Calculated properties

substitutional In on an Si site near the amorphous SiO2/amorphous InGaZnO4 interface (5.5 Å into the amorphous SiO2 from interface 1, at a site bonded to 4 O) was studied in HSE06 (remark: one site in one model; involves a charge at which the stack's own anions bond to each other; this method missed its lab check), where its E_t − E_v (+1/0), a-InGaZnO4 equals 0.71 eV, its CTL (+1/0) depth below the a-InGaZnO4 CBM equals 1.92 eV, its E_t − E_v (+1/0), a-SiO2 equals 1.45 eV and its CTL (+1/0) depth below the a-SiO2 CBM equals 6.02 eV.